When tetragonal perovskite potassium niobate is calculated with GW (G0W0@r²SCAN), the calculated widest gap near the Fermi level is 2.808 eV and the calculated gap between filled and empty levels is 2.808 eV.
When a sheet of BiRhBr6 (C2) (1 layer) is calculated with HSE06+D3, the calculated band gap is 2.8 eV.
When a (100) slab of Ta$_{2}$Nb$_{4}$CN$_{5}$ (C2/m, monoclinic) (5.6 Å thick film) is calculated with LDA, the density of states within about 0.2 eV of the Fermi level is 0.480 states/eV per atom.
When a (110) slab of Sr$_{2}$Sn$_{3}$O$_{8}$ (C2/m, monoclinic) (16.7 Å thick film) is calculated with r²SCAN, the ionization energy is 5.6 eV.
We ran SCAN+rVV10 on a neutral H$_\text{i}$ center in CsHSe (R3m, rhombohedral) (pure-element reservoirs, 36-atom supercell) (remark: doubtful: it includes the strain energy of another functional's geometry) and found that its formation energy is 1.2 eV.
When a (11-20) slab of Hg$_{3}$ZnTe$_{4}$ (R3m, rhombohedral) (11.3 Å thick film) is calculated with N12 (remark: doubtful: it includes the strain energy of another functional's geometry), the surface energy is 0.1 J/m2.
When a neutral Cu$_\text{i}$ center in TlAlI$_{4}$ (P2$_{1}$/c, monoclinic) (24 atoms/cell) is calculated with r²SCAN, the largest shift of a host atom is 0.412 Å.
When In$_{8}$P$_{5}$As$_{3}$ (Cm, monoclinic) is calculated with HSE06, the lattice constant a is 11.95 Å, the lattice constant b is 8.452 Å, the lattice constant c is 10.35 Å and the β of the conventional cell is 125.3 °.